Simulation summary

compound, symmetry, case, theory, remark, result, expt.
Zr5Ga4, P63/mcm, "Hf substituting for Zr (14-fold site), 1 in 20", r2SCAN+SOC, -, ΔE_sub 0.20 eV, -
Ba2AuS2Br, R-3m, -, GAM, doubtful, hole effective mass (harmonic mean over directions) 3.489 mₑ, -
MoRu2, -, "(0001) film, about 13 Å thick, with Fe for the outermost Ru", GGA-PBEsol, -, average nearest-neighbour interatomic distance 2.663 angstrom; thickness between the outermost atoms 10.76 angstrom; minimum distance d_min from a substitution site to any atom in the rest of the slab 2.668 angstrom, -
As1 Cd1 In2 P3 Sn1, Cm, -, r²SCAN, -, E_form -0.27 eV atom⁻¹, -
La2 Pt1 Se1, P63/mmc, "neutral vacancy on the Se sublattice (V_Se), 32-atom host supercell, chemical potentials taken from the elemental phases", r²SCAN, -, formation energy 4.60 eV, -
Ag1 Cu1 La2, Pmn21, "Pt atom occupying an Ag lattice site (Pt_Ag), sublattice concentration 1/8", HSE, -, density of states within about 0.4 eV of the Fermi energy 0.689 states/eV per atom, -
Al1 Co2 Ni1 Pt2 (010) surface, C2/m, thickness t = 3.7 Å, HSE, doubtful: it includes the strain energy of another functional's geometry, γ_surf 1.81 J/m², -
Ge3 Sb2 Se2 Te4, Cm, -, rVV10, doubtful: it relaxed to a cell whose proportions differ from the given one's by over 8%, density of states within about 0.4 eV of the Fermi energy 0.285 states/eV per atom, -
FeTa2O6, C2/m, -, sX-LDA, -, largest local spin magnetic moment μ_spin 3.828 μ_B, FeTa2O6 (P42/mnm): ordered moment = 4.08 μB (for Fe)
Cd1 Se2 Te1 Zn2 (11-20) surface, P3m1, thickness t = 8.4 Å, HSE, -, theoretical energy gap 2.48 eV, -
Ba2ZrSnO6, Fm-3m, -, CHGNet 0.3.0 (machine-learned potential), -, Hill shear modulus 61.21 GPa; E_Hill 158.2 GPa; VRH Poisson's ratio 0.292; longitudinal wave velocity of the polycrystalline aggregate 5.699 km s⁻¹; transverse sound velocity v_t of the polycrystalline aggregate 3.090 km s⁻¹; Debye temperature from elastic wave velocities 415.9 K, -
HfTi2SiC4, P3m1, "(11-20) surface, 5.0 Å film", r²SCAN, -, γ_surf 2.04 J/m², -